Simulation summary

Within HSEsol, a freestanding sheet of In₂GaBi₃S₉ is found to have a computed E_g (direct) of 2.357 eV.
WSeTe [P3̄m1] (P3̄m1 site ordering, fraction of unlike pairs = 10%) was studied in HSE06, where its computed E_g equals 0.9 eV.
Within PBEsol, Co₆PtNi [P4/mmm] is found to have a volume of 11 A^3/atom.
Al2NP [R3m] (+0.5% uniaxial strain along [1-100]) was studied in PBEsol, where its volume equals 15 A^3/atom.
Within PBEsol, InAl₂P₃ [P3m1] is found to have a directionally averaged hole effective mass (harmonic mean) of 0.298 mₑ, a shear modulus (VRH average) of 40.24 GPa, an isotropic Young's modulus in the Voigt–Reuss–Hill (VRH) scheme of 103.2 GPa, a single-crystal elastic constant C11 of 140.4 GPa and a single-crystal elastic constant C12 of 52.29 GPa.
Within EAM (force field), Ti₃Cu [Pm3̄n] is found to have a lowest zone-center optical phonon frequency (negative if imaginary) of 67.92 1/cm.
Within PET-MAD-S 1.6 (machine-learned potential), Sc2In3AlN6 [Amm2] is found to have a volume of 12 A^3/atom.
A freestanding sheet of HfPtS₂Se₂ was studied in r2SCAN, where its directionally averaged hole effective mass (harmonic mean) equals 0.359 mₑ.